DFT results

At the r2SCAN level, Al<sub>3</sub>GaMn (Imma) shows a modulus of rigidity of 50 GPa and an elastic modulus (E) of 126 GPa.
According to r2SCAN+rVV10, NiAs-type TeZr has a modulus of rigidity of 60 GPa and an elastic modulus (E) of 151 GPa.
According to r2SCAN, Ag<sub>3</sub>NO<sub>3</sub>Se (R3c) has a modulus of rigidity of 11 GPa and an elastic modulus (E) of 30 GPa.
At the r2SCAN level, AlPrRh (Pnma) shows a modulus of rigidity of 26 GPa and an elastic modulus (E) of 70 GPa.
According to r2SCAN+rVV10, SbSc<sub>3</sub>Se<sub>2</sub> (C2/c) has a modulus of rigidity of 47 GPa and an elastic modulus (E) of 119 GPa.
According to r2SCAN+rVV10, BeMgP<sub>4</sub>Si<sub>2</sub> (C2) has a modulus of rigidity of 52 GPa and an elastic modulus (E) of 132 GPa.
According to r2SCAN, MgHg2CdTe4 (I-42m) has a modulus of rigidity of 14 GPa and an elastic modulus (E) of 37 GPa.
According to r2SCAN+rVV10, Hf4ON (P2/m) has a modulus of rigidity of 118 GPa and an elastic modulus (E) of 295 GPa.
At the r2SCAN level, Ba3Mo2O9 (R-3c) shows a modulus of rigidity of 27 GPa and an elastic modulus (E) of 73 GPa.
According to r2SCAN, FeIr (Pm-3m) has a modulus of rigidity of 97 GPa and an elastic modulus (E) of 259 GPa.
At the r2SCAN+U level, Ba<sub>2</sub>Ga<sub>2</sub>O<sub>13</sub>Ti<sub>4</sub> (C2/m) shows a modulus of rigidity of 70 GPa and an elastic modulus (E) of 181 GPa.
At the r2SCAN level, B<sub>4</sub>Mn<sub>2</sub>Mo (Immm) shows a modulus of rigidity of 205 GPa and an elastic modulus (E) of 488 GPa.
According to r2SCAN+rVV10, LaMg<sub>3</sub>Sb<sub>3</sub> (R-3) has a modulus of rigidity of 27 GPa and an elastic modulus (E) of 66 GPa.
At the r2SCAN level, Cl<sub>6</sub>Cs<sub>4</sub>Mg (R-3c) shows a modulus of rigidity of 9 GPa and an elastic modulus (E) of 22 GPa.
At the r2SCAN level, Au<sub>2</sub>Ge<sub>2</sub>Sr (I4/mmm) shows a modulus of rigidity of 30 GPa and an elastic modulus (E) of 79 GPa.
At the r2SCAN level, Al<sub>3</sub>SiY<sub>4</sub> (Imm2) shows a modulus of rigidity of 50 GPa and an elastic modulus (E) of 121 GPa.